Simulation summary

HSE06 on r2SCAN geometries predicts that heavily doped CdTe (F-43m) with 6.25% substitution of Te by Cl ([Cl] = 9.0×10²⁰ cm⁻³) (without spin-orbit coupling, r2SCAN+rVV10 cell size and shape kept as before doping, periodically spaced neutral dopants) (remark: not checked against measurements; the sampled k-points may miss some valleys) has an E_F − E_CBM of the pure host at equal electron concentration with a homogeneous compensating background charge of 1.227 eV.

TASK on r2SCAN geometries predicts that ZnO (space group P63mc) with 1.39% Lu occupancy of the Zn sites (5.9×10²⁰ Lu atoms per cm³) (neutral dopants in a periodic supercell, undoped r2SCAN lattice parameters, without SOC) (remark: not checked against measurements) has a penetration of the Fermi level into the conduction band of 0.783 eV.

HSE06 on r2SCAN geometries gives BAs (F-43m) with Si on 3.12% of the B sites (1.1×10²¹ cm⁻³) (periodic array of neutral dopants, at the undoped r2SCAN lattice, no spin-orbit coupling) (remark: not checked against measurements) an E_F − E_CBM of the pure host at equal electron concentration with a homogeneous compensating background charge of 0.308 eV.

TASK on r2SCAN geometries gives 3C-SiC (F-43m) with Se on 6.25% of the C sites (3.0×10²¹ cm⁻³) (periodic array of neutral dopants, at the undoped r2SCAN lattice, no spin-orbit coupling) (remark: not checked against measurements) an E_F − E_CBM of the pure host at equal electron concentration with a homogeneous compensating background charge of 1.538 eV.

DFT-r2SCAN predicts that heavily doped BP (F-43m) with 1.56% substitution of P by Te ([Te] = 6.7×10²⁰ cm⁻³) (neutral dopants in a periodic supercell, undoped r2SCAN lattice parameters, without SOC) (remark: not checked against measurements) has a height of the Fermi level above the conduction band bottom for rigid-band doping of the pure crystal to the same free-electron density of 0.193 eV and a N(E_F) of the undoped host with rigid bands filled to the same electron concentration of 5.2e+21 per eV per cm³.

DFT-r2SCAN gives wurtzite CdS (P63mc) with Al on 2.78% of the Cd sites (5.5×10²⁰ cm⁻³) (periodic array of neutral dopants, at the undoped r2SCAN+rVV10 lattice, no spin-orbit coupling) (remark: not checked against measurements) a height of the Fermi level above the conduction band bottom for rigid-band doping of the pure crystal to the same free-electron density of 0.946 eV and a N(E_F) of the undoped host with rigid bands filled to the same electron concentration of 1.3e+21 per eV per cm³.

TASK on r2SCAN geometries gives cubic SrTiO3 (Pm-3m) with H on 4.17% of the O sites (2.1×10²¹ cm⁻³) (periodic array of neutral dopants, at the undoped r2SCAN lattice, no spin-orbit coupling) (remark: not checked against measurements) a penetration of the Fermi level into the conduction band of 0.189 eV.

DFT-r2SCAN predicts that W-doped anatase TiO2 (I41/amd) with 3.12% of the Ti sites substituted (9.1×10²⁰ cm⁻³) (neutral dopants in a periodic supercell, undoped r2SCAN lattice parameters, without SOC) (remark: not checked against measurements) has an E_F − E_CBM of the pure host at equal electron concentration with a homogeneous compensating background charge of 0.450 eV.

TASK on r2SCAN geometries gives cubic SrTiO3 (Pm-3m) with Ta/(Ta+Ti) = 12.5% (2.1×10²¹ cm⁻³) (neutral dopants in a periodic supercell, undoped r2SCAN lattice parameters, without SOC) (remark: not checked against measurements; forms that distort the whole host were lower) a penetration of the Fermi level into the conduction band of 0.221 eV.

TASK on r2SCAN geometries gives AlP (F-43m) with Te on 3.12% of the P sites (7.6×10²⁰ cm⁻³) (periodic array of neutral dopants, at the undoped r2SCAN lattice, no spin-orbit coupling) (remark: not checked against measurements; the Fermi level is uncertain) a penetration of the Fermi level into the conduction band of 0.329 eV.

TASK on r2SCAN geometries predicts that Si3Ge (P-4m2) with Bi on 1.56% of the Ge sites (1.9×10²⁰ cm⁻³) (ordered alloy, periodic array of neutral dopants, at the undoped r2SCAN lattice, no spin-orbit coupling) (remark: not checked against measurements; the sampled k-points may miss some valleys) has an E_F − E_CBM of the pure host at equal electron concentration with a homogeneous compensating background charge of 0.269 eV.

LAK on r2SCAN geometries gives BAs (F-43m) with S on 3.12% of the As sites (1.1×10²¹ cm⁻³) (periodic array of neutral dopants, at the undoped r2SCAN lattice, no spin-orbit coupling) (remark: not checked against measurements) an E_F − E_CBM of the pure host at equal electron concentration with a homogeneous compensating background charge of 0.292 eV.

DFT-r2SCAN predicts that cubic BN (F-43m) with S/(S+N) = 1.56% (1.3×10²¹ cm⁻³) (neutral dopants in a periodic supercell, undoped r2SCAN lattice parameters, without SOC) (remark: not checked against measurements) has a height of the Fermi level above the conduction band bottom for rigid-band doping of the pure crystal to the same free-electron density of 0.480 eV and a N(E_F) of the undoped host with rigid bands filled to the same electron concentration of 4.4e+21 per eV per cm³.

LAK on r2SCAN geometries gives Zn2SnO4 (P4122) with Si on 3.12% of the Zn sites (7.7×10²⁰ cm⁻³) (periodic array of neutral dopants, site beside 4 O, at the undoped r2SCAN lattice, site symmetry 2, no spin-orbit coupling) (remark: not checked against measurements; another form is close in energy, and other methods may prefer it) a height of the Fermi level above the conduction band bottom for rigid-band doping of the pure crystal to the same free-electron density of 1.361 eV and a N(E_F) of the undoped host with rigid bands filled to the same electron concentration of 2.2e+21 per eV per cm³.

LAK on r2SCAN geometries gives wurtzite CdS (P6₃mc) in which 1.39% of the S sites hold Cl, a dopant density of 2.8×10²⁰ cm⁻³ (without spin-orbit coupling, r2SCAN+rVV10 cell size and shape kept as before doping, periodically spaced neutral dopants) (remark: not checked against measurements) a height of the Fermi level above the conduction band bottom for rigid-band doping of the pure crystal to the same free-electron density of 0.625 eV and a N(E_F) of the undoped host with rigid bands filled to the same electron concentration of 8.5e+20 per eV per cm³.

DFT-r2SCAN gives ZnO (space group P63mc) with 1.39% Y occupancy of the Zn sites (5.9×10²⁰ Y atoms per cm³) (neutral dopants in a periodic supercell, undoped r2SCAN lattice parameters, without SOC) (remark: not checked against measurements) a penetration of the Fermi level into the conduction band of 0.857 eV.

TASK on r2SCAN geometries gives In2O3:P (Ia-3, 6.25% of In sites, [P] = 1.9×10²¹ cm⁻³) (periodically repeated neutral dopants, site with 6 O neighbors and point symmetry 2, r2SCAN lattice constants of the pristine host, no SOC) (remark: not checked against measurements; the host is distorted throughout the cell; the Fermi level is uncertain) a penetration of the Fermi level into the conduction band of 2.128 eV.

DFT-r2SCAN gives R3m-structured InGaZnO4 with 7.7×10²⁰ Ta atoms per cubic centimeter in place of 6.25% of its Zn atoms (crystal with separate Ga and Zn layers, neutral dopants in a periodic supercell, undoped r2SCAN lattice parameters, C_s site symmetry, without SOC) (remark: not checked against measurements) an E_F − E_CBM of the pure host at equal electron concentration with a homogeneous compensating background charge of 1.742 eV.